Relaxed structures from a DFT study of Si substituting for Cu at the coincidence interface of Al-terminated θ-CuAl2(001) with Ti(0001)

They can include metastable forms and reference structures, such as a clean host or a free molecule. Learned potentials proposed many of the starting structures, and made any amorphous part.

A slab (Al60Cu29SiTi60, net moment 8.3 μB), relaxed in r2SCAN with the first 33 atoms held:
150
Lattice="6.0007 6.0007 0 -12.0015 6.0007 0 0 0 32.61" pbc="T T F"
Ti -7.492 8.605 13.248
Ti 0.922 6.165 13.272
Ti -0.301 1.353 13.446
Ti -3.84 4.972 13.382
Ti 3.599 5.186 13.503
Ti -0.138 8.637 13.491
Ti -2.746 9.723 13.536
Ti -0.957 4.064 13.693
Ti -9.323 6.45 13.74
Ti -4.796 7.582 13.754
Ti 1.766 3.114 14.02
Ti -6.548 5.341 14.112
Ti -2.065 6.854 14.126
Ti -3.009 1.9 14.181
Ti -5.499 10.45 14.173
Cu -2.578 4.207 15.581
Cu 0.561 7.338 15.555
Cu -8.02 9.751 15.587
Al -4.906 3.702 15.719
Cu -11.01 6.674 15.705
Al -6.831 7.6 15.739
Al 1.985 5.353 15.826
Al -0.518 2.738 15.978
Al -9.131 5.097 15.972
Al 4.624 6.164 15.962
Al -4.099 6.186 16.127
Cu -3.94 8.69 16.074
Al -1.425 8.85 16.081
Al -0.828 5.589 16.41
Cu -6.556 5.29 16.787
Al -9.556 8.259 16.788
Al -5.887 10.033 16.922
Al -3.26 1.994 16.977
Si -5.395 6.573 5.261
Ti -2.192 5.557 6.409
Ti -6.861 4.436 6.538
Ti -7.72 7.003 6.5
Ti 2.484 6.806 6.649
Ti 1.317 1.801 6.694
Ti 0.707 4.712 6.672
Ti 5.412 5.852 6.657
Ti -3.098 8.229 6.669
Ti -5.82 8.811 6.691
Ti -3.964 3.645 6.773
Ti -1.307 2.488 7.03
Ti -9.698 4.936 7.013
Ti 3.469 3.668 7.107
Ti -0.189 7.343 7.088
Ti -4.76 6.144 7.537
Ti -1.049 4.49 8.816
Ti 3.798 5.67 8.839
Ti -5.739 3.343 8.862
Ti 1.488 3.348 8.936
Ti -9.387 6.879 8.907
Ti -5.67 10.61 8.924
Ti -3.249 2.175 9.009
Ti -6.904 5.796 9.034
Ti -2.129 6.977 8.956
Ti -4.52 8.196 9.129
Ti 1.144 6.02 9.16
Ti -7.193 8.417 9.245
Ti -2.391 9.655 9.182
Ti -0.079 1.238 9.255
Ti -3.605 4.767 9.538
Ti -0.263 7.519 10.937
Ti 3.311 3.896 11.008
Ti -1.481 2.727 11.197
Ti -9.861 5.07 11.153
Ti -5.088 6.355 11.186
Ti 2.946 6.569 11.373
Ti -6.676 4.173 11.457
Ti 0.703 4.223 11.47
Ti -1.764 5.398 11.485
Ti -7.73 6.636 11.49
Ti -10.252 7.719 11.481
Ti -5.439 9.014 11.533
Ti -6.536 11.445 11.502
Ti -4.159 2.98 11.604
Ti -2.909 7.879 11.617
Cu 3.401 4.491 17.823
Cu -5.538 7.418 17.815
Cu 0.276 1.406 17.899
Cu -2.696 4.442 17.908
Cu 0.346 7.355 17.912
Cu -2.44 10.134 17.977
Al -9.598 6.305 18.857
Al -7.681 8.315 18.943
Al -1.642 2.405 19.145
Al -4.686 3.403 19.115
Al 1.303 3.464 19.076
Al -3.656 6.405 19.096
Al -4.54 9.346 19.091
Al -6.582 5.372 19.222
Al -0.635 5.361 19.176
Al 2.402 6.412 19.168
Al -1.675 8.222 19.216
Al -6.538 11.336 19.169
Cu 3.385 4.372 20.234
Cu 0.397 1.38 20.28
Cu -8.641 4.401 20.314
Cu -2.661 4.389 20.302
Cu -5.663 7.432 20.26
Cu 0.379 7.384 20.334
Al -3.591 2.345 21.509
Al -6.592 3.436 21.524
Al -0.593 3.446 21.511
Al 1.301 5.336 21.515
Al -10.671 5.356 21.479
Al -4.706 5.367 21.475
Al -1.682 6.435 21.525
Al 4.318 6.443 21.478
Al -7.712 6.472 21.483
Al -3.597 8.328 21.506
Al -9.612 8.371 21.467
Al -6.602 9.434 21.453
Cu 0.361 1.383 22.695
Cu -8.647 4.395 22.694
Cu -2.647 4.393 22.69
Cu 3.35 4.413 22.654
Cu -5.652 7.404 22.71
Cu 0.355 7.403 22.749
Al -7.723 8.328 23.749
Al -6.586 5.368 23.775
Al -3.581 6.489 23.767
Al -4.725 9.449 23.769
Al -6.617 11.328 23.837
Al -1.692 2.338 23.852
Al 1.322 3.43 23.864
Al -4.687 3.469 23.869
Al -0.602 5.353 23.897
Al -9.6 6.407 23.891
Al 2.401 6.439 23.871
Al -1.691 8.394 23.919
Cu -2.675 4.421 25.148
Cu 3.376 4.374 25.138
Cu 0.391 1.355 25.181
Cu -8.659 4.395 25.173
Cu 0.321 7.434 25.232
Al -3.533 2.308 26.092
Al -0.585 3.462 26.108
Al -6.455 3.695 26.063
Al 1.275 5.288 26.11
Al -4.71 5.669 26.062
Al -7.495 6.459 26.067
Al 4.282 6.458 26.094
Al -1.874 6.554 26.084
Al -9.443 8.25 26.069
Al -3.835 8.339 26.067
Al -6.604 9.165 26.058
Al -4.847 11.128 26.053
